We ran DD-RSH-CAM on vanadium incorporated on the gallium sublattice in luzonite-type Ga0.75Al0.25As (chemically ordered alloy) (remark: this method missed its lab check on levels) and found that its zero-phonon line (ZPL) for hole capture at q = -1 is 1.21 eV, its relaxation energy E_rel (hole capture, initial charge -1) is 0.21 eV, its average phonon energy for hole capture in charge state -1 is 25 meV, its lower bound on the Huang–Rhys factor S for hole capture in charge state -1 is 8.3, its classical barrier ΔE_b for non-radiative hole capture in the -1 charge state is 1.22 eV and its peak photon energy emitted if hole capture by the -1 charge state is radiative is 1.00 eV.
We ran r2SCAN with HSE06 band edges on tungsten incorporated on the gallium sublattice in ordered Ga0.75Al0.25P [P-43m] (chemically ordered alloy) and found that its zero-phonon line (ZPL) for hole capture at q = 0 is 1.17 eV, its relaxation energy E_rel (hole capture, initial charge 0) is 0.08 eV and its free-to-bound emission linewidth at room temperature (hole capture in charge state 0) is 0.15 eV.
We ran r2SCAN with HSE06 band edges on platinum incorporated on the zirconium sublattice in ordered Hf0.5Zr0.5O2 [Cmmm] (remark: a charge may not be stable) and found that its zero-phonon line (ZPL) for hole capture at q = -1 is 3.30 eV, its relaxation energy E_rel (hole capture, initial charge -1) is 1.35 eV, its average phonon energy for hole capture in charge state -1 is 57 meV, its lower bound on the Huang–Rhys factor S for hole capture in charge state -1 is 23.5, its classical barrier ΔE_b for non-radiative hole capture in the -1 charge state is 0.71 eV and its free-to-bound emission linewidth at room temperature (hole capture in charge state -1) is 0.73 eV.
We ran DD-RSH-CAM on zirconium incorporated on the zinc sublattice in ordered Mg0.25Zn0.75Se [P-43m] (chemically ordered alloy) and found that its zero-phonon line (ZPL) for hole capture at q = +1 is 1.72 eV, its relaxation energy E_rel (hole capture, initial charge +1) is 0.40 eV, its average phonon energy for hole capture in charge state +1 is 27 meV, its lower bound on the Huang–Rhys factor S for hole capture in charge state +1 is 14.8, its classical barrier ΔE_b for non-radiative hole capture in the +1 charge state is 1.08 eV and its peak photon energy emitted if hole capture by the +1 charge state is radiative is 1.32 eV.